Simulation summary

Ti2ZnN MAX phase by PBEsol+U → density of states within about 0.4 eV of the Fermi level 0.579 states/eV per atom
(11-20) V4ZnAlC2 surface (space group P-6m2), slab thickness = 5.8 Å by DFT-r2SCAN → surface energy 2.86 J/m²
Y3AuAl3Ge2 (space group P-62m) by PET-MAD-S 1.6 (machine-learned potential) → bulk modulus 84 GPa
MgCd5S6 (space group R3), Sb substituting for S (site 4 of 4), 4.17% Sb by SOGGA → net spin moment of the cell 0.996 μB, largest spin moment on one atom 0.205 μB
(110) CsAuC2 surface (space group P4/mmm), slab thickness = 10.0 Å by DFT-PBEsol → ionization energy 4.51 eV
Zr3TiN4 (space group Cmmm), neutral nitrogen-site vacancy (next to 1 Ti and 5 Zr), 32-atom cell, chemical potentials of the pure elements by DFT-HSE06 (remark: doubtful: it includes the strain energy of another functional's geometry) → formation energy 3.13 eV
Al5Se8, slab model of the (001) surface, ~10 Å thick by DFT-r2SCAN → work function 5.95 eV
(100) Si2CGe surface (space group C2), slab thickness = 17.2 Å by DFT-PBEsol → electron affinity 4.77 eV
Ba2Y2SbAs (space group Cmcm) by vdW-DF-C09 (remark: doubtful: it includes the strain energy of another functional's geometry) → formation energy -0.97 eV per atom
chalcopyrite ZnSiAs2, indium atom occupying a silicon lattice site, 1 of 8 replaced by DFT (LDA) (remark: doubtful: it includes the strain energy of another functional's geometry) → substitution energy 0.56 eV
YbAuSb, slab model of the (10-10) surface, ~8 Å thick by DFT-r2SCAN (remark: 4f levels left out) → electron affinity 4.41 eV
(100) Cs2CaCl2I2 surface (space group I4/mmm), slab thickness = 5.4 Å by r²SCAN+D4 → surface energy 0.22 J/m²